First-principles data

[PET-OMAD-S (machine-learned potential)] MoP₂ (space group C2/m, no. 12), (001) biaxial strain, ε = -1.5%: total energy per atom referenced to zero strain = 7.091 meV/atom, average in-plane stress (σ_xx + σ_yy)/2 (tensile > 0) = -5.508 GPa